{"compound": "Mg₂HgZn₃Te₆", "space_group": "P3m1", "method": "MACE-MPA-0 (machine-learned potential)", "compression modulus [GPa]": 39}
{"compound": "W₃Rh", "space_group": "Fm3̄m", "method": "DFT-PBEsol", "compression modulus [GPa]": 306}